Computed values

FO₂Ta (No. 74)
functional: HSE12s
calculated direct band gap: 4.351 eV
experiment: FO2Ta (Pm-3m): optical gap 4.1 eV (powder, diffuse reflectance)

SSeZn₂ (No. 156), +0.5% isotropic strain within the (0001) plane
functional: DFT-HSE06
calculated direct band gap: 2.676 eV

AlLaSe₂ (No. 31)
functional: HISS
volume: 24.3 Å3/atom

CGe₃Si₄ (No. 38)
functional: DFT-r2SCAN
density of electronic states g(E) within roughly 0.2 eV on either side of the Fermi level: 0.054 states/eV per atom

Al₃BaZn₂ (No. 191)
functional: DFT-HSE06
density of electronic states g(E) within roughly 0.2 eV on either side of the Fermi level: 0.402 states/eV per atom

Hf3BC3 (P4/mmm)
functional: DFT-HSE06
volume: 11.9 Å3/atom

O₄ScTa (No. 109)
functional: evGW0@r2SCAN
calculated direct band gap: 5.525 eV

HfZrIn (P4/nmm), -3.6% biaxial strain in the (110) plane
functional: DFT-r2SCAN
perpendicular strain ε⊥ along the (110) normal: 2.268 %